RPBE//rev-vdW-DF2 predicts that the reaction Ru(dmbd)(CO)3* → Ru(CO)3* + dmbd* on Ru(0001) precovered with 3.8 CO per nm² (1.59 nm² cell, dmbd: 2,3-dimethylbutadiene) (remark: the barrier may be far too high, as the top wasn't joined to the reactant; no saddle, as the path falls straight to the products) has a top of the proposed energy profile, with the gas-phase reactant as the zero of energy of 0.72 eV.

r2SCAN+rVV10//rev-vdW-DF2 gives the reaction BH3* → BH2* + H* on Ir(211) precovered with 1.6 hfac per nm² (1.82 nm² cell, hfac: hexafluoroacetylacetonate) (remark: the same calculation in rev-vdW-DF2 missed its lab check on clean surfaces' barriers; no saddle, as the path falls straight to the products; a reactant or product has no intact minimum; further bonds break past the saddle) a top of the proposed energy profile, with the gas-phase reactant as the zero of energy of -3.17 eV.